Computed values

crystal	space group	case	theory	remark	result
CrReCo₂P₂	#31	-	DFT-PBE	doubtful: the average over energy may be far from the value at the Fermi level itself, and can even change the other way	electronic density of states near the Fermi level (within about 0.4 eV) 0.796 states/eV per atom
W₃TaS₆Se₂	#44	-	rev-vdW-DF2	doubtful	electronic density of states near the Fermi level (within about 0.4 eV) 0.233 states/eV per atom
C14 HfAl₂	#194	(0001) in-plane biaxial strain of +1%	DFT-PBEsol	doubtful: the average over energy may be far from the value at the Fermi level itself, and can even change the other way	electronic density of states near the Fermi level (within about 0.4 eV) 0.375 states/eV per atom
AuInSn	#38	-1% uniaxial strain parallel to [001]	DFT (LDA)	-	electronic density of states near the Fermi level (within about 0.4 eV) 0.389 states/eV per atom
W₃Mo₂Si₁₀	#12	+1% uniaxial strain parallel to [010]	DFT-PBEsol	-	electronic density of states near the Fermi level (within about 0.4 eV) 0.124 states/eV per atom; strain energy per atom 1.574 meV atom⁻¹; stress along the uniaxial loading direction (positive for tension) 3.800 GPa
WMoTe₄	#6	biaxially strained by -3% in the (001) plane, cell otherwise fixed	rev-vdW-DF2	-	electronic density of states near the Fermi level (within about 0.4 eV) 0.297 states/eV per atom
CuO2	Fd-3m	+2% biaxial strain in the (001) plane	DFT-PBE	-	electronic density of states near the Fermi level (within about 0.4 eV) 0.763 states/eV per atom; spin polarization near the Fermi level 58.48 %; largest single-site spin moment (m_max) 0.308 Bohr magnetons; strain energy per atom 0.863 meV atom⁻¹; mean in-plane stress (negative in compression) 1.145 GPa
Pt₂Ni₂GeSi	#8	-	r²SCAN+rVV10	-	electronic density of states near the Fermi level (within about 0.4 eV) 0.324 states/eV per atom
Ru₃O₄	#227	-	DFT-PBEsol	-	electronic density of states near the Fermi level (within about 0.4 eV) 1.074 states/eV per atom; spin polarization near the Fermi level -15.62 %; largest single-site spin moment (m_max) 0.444 Bohr magnetons
NbWS₃Se	#12	biaxially strained by +1.5% in the (100) plane, cell otherwise fixed	PBE+D3(BJ)	doubtful	electronic density of states near the Fermi level (within about 0.4 eV) 0.456 states/eV per atom
IrCo	R-3m	-	optB88-vdW	-	electronic density of states near the Fermi level (within about 0.4 eV) 1.301 states/eV per atom; largest single-site spin moment (m_max) 1.366 Bohr magnetons
Sc2Ge2Te5	P-3m1	P-3m1 order with 14% unlike pairs	rev-vdW-DF2	-	electronic density of states near the Fermi level (within about 0.4 eV) 0.213 states/eV per atom; relative energy vs. the P3̄m1 ordering with 29% heteroatomic pairs -10.34 meV atom⁻¹
TiZrSe₄	#166	at 10 gigapascals	TPSS	-	electronic density of states near the Fermi level (within about 0.4 eV) 0.495 states/eV per atom
NbW₃S₈	#8	-1% uniaxial strain parallel to [010]	rev-vdW-DF2	-	electronic density of states near the Fermi level (within about 0.4 eV) 0.322 states/eV per atom; strain energy per atom 1.329 meV atom⁻¹; stress along the uniaxial loading direction (positive for tension) -2.179 GPa
RuNiCuAl₃	#63	-	r²SCAN+rVV10	-	electronic density of states near the Fermi level (within about 0.4 eV) 0.420 states/eV per atom
AuCuSn₂	#148	(0001) in-plane biaxial strain of +1%	DFT (LDA)	-	electronic density of states near the Fermi level (within about 0.4 eV) 0.327 states/eV per atom; strain energy per atom 1.795 meV atom⁻¹; mean in-plane stress (negative in compression) 1.567 GPa